CdBeSe2 (space group Pmn21) by HSE06 → high-frequency dielectric constant ε_∞ 5.96, index of refraction (n) 2.44, n_max − n_min 0.098, below-bandgap Fresnel reflectance 0.175, electronic contribution to the polarizability 13.2 Å³ per formula unit
BaAg2MnV2O8 (space group P-3) by r2SCAN+U and HSE06 → high-frequency dielectric constant ε_∞ 4.25, index of refraction (n) 2.06, n_max − n_min 0.014, below-bandgap Fresnel reflectance 0.120, electronic contribution to the polarizability 24.2 Å³ per formula unit, highest polar LO phonon frequency 937 cm^-1
ZnTiSb2O6 (space group P1) by HSE06 → high-frequency dielectric constant ε_∞ 4.69, index of refraction (n) 2.17, n_max − n_min 0.139, below-bandgap Fresnel reflectance 0.135, electronic contribution to the polarizability 17.9 Å³ per formula unit
Th3As4 (space group I-43d) by r2SCAN and r2SCAN+rVV10 → high-frequency dielectric constant ε_∞ 19.9, ionic dielectric constant 13.4, index of refraction (n) 4.46, n_max − n_min 0.000, below-bandgap Fresnel reflectance 0.402, electronic contribution to the polarizability 36.0 Å³ per formula unit
BaPd(SeO3)2 (space group C2/c) by HSE06 → high-frequency dielectric constant ε_∞ 3.34, index of refraction (n) 1.83, n_max − n_min 0.291, below-bandgap Fresnel reflectance 0.086, electronic contribution to the polarizability 18.1 Å³ per formula unit
LiSrAl3N4 (strontium lithium aluminum nitride) (space group P-1) by r²SCAN → high-frequency dielectric constant ε_∞ 4.61, ionic dielectric constant 8.88, index of refraction (n) 2.15, n_max − n_min 0.059, below-bandgap Fresnel reflectance 0.133, electronic contribution to the polarizability 13.5 Å³ per formula unit
BP (boron monophosphide) (space group R-3m) by r²SCAN → high-frequency dielectric constant ε_∞ 9.30, ionic dielectric constant 0.23, index of refraction (n) 3.05, n_max − n_min 0.103, below-bandgap Fresnel reflectance 0.256, electronic contribution to the polarizability 4.11 Å³ per formula unit; vs expt.: BP (F-43m): refractive index = 3.26 (at 514.5 nm, 298 K, Brewster angle); BP (zincblende, F-43m): electronic permittivity = 8.6
WMo2Se4S2 (space group P3m1) by HSE06 → high-frequency dielectric constant ε_∞ 11.2, index of refraction (n) 3.35, n_max − n_min 1.493, below-bandgap Fresnel reflectance 0.292, electronic contribution to the polarizability 33.8 Å³ per formula unit